First-principles data

## tetragonal scheelite LuNbO₄
r²SCAN results
EFG tensor eigenvalue V_zz for Lu: -2.77 ×10²¹ V/m²
quadrupole asymmetry parameter for lutetium: 0.00
Lu quadrupolar coupling magnitude: 233 MHz
highest nuclear quadrupole resonance frequency of lutetium: 50.0 MHz
EFG tensor eigenvalue V_zz for Nb: 8.88 ×10²¹ V/m²
quadrupole asymmetry parameter for niobium: 0.00

## intermetallic La₆FeNiIn₂ (I4mm)
r²SCAN results
EFG tensor eigenvalue V_zz for In: -1.03 ×10²¹ V/m²
quadrupole asymmetry parameter for indium: 0.90
In quadrupolar coupling magnitude: 19.3 MHz
highest nuclear quadrupole resonance frequency of indium: 2.99 MHz

## MoSCl (F-43m)
r²SCAN results
EFG tensor eigenvalue V_zz for Mo: 1.88 ×10²¹ V/m²
quadrupole asymmetry parameter for molybdenum: 0.00
Mo quadrupolar coupling magnitude: 1.00 MHz
highest nuclear quadrupole resonance frequency of molybdenum: 0.301 MHz
EFG tensor eigenvalue V_zz for S: -4.09 ×10²¹ V/m²
quadrupole asymmetry parameter for sulfur: 0.00

## CaY₂HfAs₄ (calcium yttrium hafnium arsenide) (P2/m)
r²SCAN results
EFG tensor eigenvalue V_zz for Ca: 0.30 ×10²¹ V/m²
quadrupole asymmetry parameter for calcium: 0.40
Ca quadrupolar coupling magnitude: 0.292 MHz
highest nuclear quadrupole resonance frequency of calcium: 0.061 MHz
EFG tensor eigenvalue V_zz for Hf: -8.14 ×10²¹ V/m²
quadrupole asymmetry parameter for hafnium: 0.22